DFT results

With hybrid DFT (HSE06), we obtain for Na3Pt4Ge4 (space group I-43m, No. 217) (geometry optimized at the r²SCAN level) a resistivity–mean free path product, constant-λ approximation of 25.2 ×10⁻¹⁶ Ω m².
With DFT (r2SCAN), we obtain for YRu2P2 (space group I4/mmm, No. 139) (geometry optimized at the r²SCAN level) a ρ₀λ product along a (constant mean free path approximation) of 20.0 ×10⁻¹⁶ Ω m², a c-axis ρ₀λ figure of merit in the constant-mean-free-path approximation of 11.4 ×10⁻¹⁶ Ω m² and a ρ0λ from the directionally averaged conductivity in the constant-mean-free-path approximation of 16.0 ×10⁻¹⁶ Ω m².
Calculations on Ca5Pd2 (space group C2/c, No. 15) (crystal structure from r²SCAN, cell edges b, c, a in order of increasing length) with DFT-PBEsol yield a ρ0λ from the directionally averaged conductivity in the constant-mean-free-path approximation of 28.0 ×10⁻¹⁶ Ω m².
Calculations on LiIrIn2 (space group Fm-3m, No. 225) with DFT-PBEsol (remark: not checked against measurements) yield a resistivity–mean free path product, constant-λ approximation of 9.64 ×10⁻¹⁶ Ω m².
Calculations on SrNi3Ge2 (space group P63/mmc, No. 194) (geometry optimized at the r²SCAN level) with r2SCAN + SOC yield a ρ₀λ product along a (constant mean free path approximation) of 9.16 ×10⁻¹⁶ Ω m², a c-axis ρ₀λ figure of merit in the constant-mean-free-path approximation of 135 ×10⁻¹⁶ Ω m² and a ρ0λ from the directionally averaged conductivity in the constant-mean-free-path approximation of 13.3 ×10⁻¹⁶ Ω m².
Calculations on LaRu2As2 (space group I4/mmm, No. 139) (geometry optimized at the r²SCAN level) with LAK yield a ρ₀λ product along a (constant mean free path approximation) of 21.6 ×10⁻¹⁶ Ω m², a c-axis ρ₀λ figure of merit in the constant-mean-free-path approximation of 9.35 ×10⁻¹⁶ Ω m² and a ρ0λ from the directionally averaged conductivity in the constant-mean-free-path approximation of 15.0 ×10⁻¹⁶ Ω m².
With DFT (r2SCAN), we obtain for La2Al2I (space group P63/mmc, No. 194) (geometry optimized at the r²SCAN level) (remark: without dispersion, so weakly bound layers or chains may lie too far apart) a ρ₀λ product along a (constant mean free path approximation) of 21.8 ×10⁻¹⁶ Ω m², a c-axis ρ₀λ figure of merit in the constant-mean-free-path approximation of 172 ×10⁻¹⁶ Ω m² and a ρ0λ from the directionally averaged conductivity in the constant-mean-free-path approximation of 30.7 ×10⁻¹⁶ Ω m².
Calculations on CaNi2Si2 (space group I4/mmm, No. 139) with hybrid DFT (HSE06) (remark: not checked against measurements; this method has a lower state, which isn't used) yield a ρ₀λ product along a (constant mean free path approximation) of 8.83 ×10⁻¹⁶ Ω m², a c-axis ρ₀λ figure of merit in the constant-mean-free-path approximation of 10.7 ×10⁻¹⁶ Ω m² and a direction-averaged ρ₀λ product (constant mean free path approximation) of 9.38 ×10⁻¹⁶ Ω m².
With LAK, we obtain for bcc vanadium metal (remark: not checked against measurements) a resistivity–mean free path product, constant-λ approximation of 3.65 ×10⁻¹⁶ Ω m².
With hybrid DFT (HSE06), we obtain for Zr5SiSb3 (space group P63/mcm, No. 193) (geometry optimized at the r²SCAN level) a ρ₀λ product along a (constant mean free path approximation) of 37.2 ×10⁻¹⁶ Ω m², a c-axis ρ₀λ figure of merit in the constant-mean-free-path approximation of 19.7 ×10⁻¹⁶ Ω m² and a ρ0λ from the directionally averaged conductivity in the constant-mean-free-path approximation of 28.7 ×10⁻¹⁶ Ω m².
Calculations on LiSr2Ge3 (space group Fmmm) (r2SCAN structure, axes a < b < c) with hybrid DFT (HSE06) yield a ρ₀λ product along a (constant mean free path approximation) of 59.7 ×10⁻¹⁶ Ω m², a ρ₀λ product along b (constant mean free path approximation) of 155 ×10⁻¹⁶ Ω m², a c-axis ρ₀λ figure of merit in the constant-mean-free-path approximation of 98.3 ×10⁻¹⁶ Ω m² and a ρ0λ from the directionally averaged conductivity in the constant-mean-free-path approximation of 89.9 ×10⁻¹⁶ Ω m².
With r2SCAN + SOC, we obtain for Lu2Ni2Al (space group Immm) (r2SCAN structure, axes a < b < c) a ρ₀λ product along a (constant mean free path approximation) of 9.26 ×10⁻¹⁶ Ω m², a ρ₀λ product along b (constant mean free path approximation) of 28.7 ×10⁻¹⁶ Ω m², a c-axis ρ₀λ figure of merit in the constant-mean-free-path approximation of 13.4 ×10⁻¹⁶ Ω m² and a ρ0λ from the directionally averaged conductivity in the constant-mean-free-path approximation of 13.8 ×10⁻¹⁶ Ω m².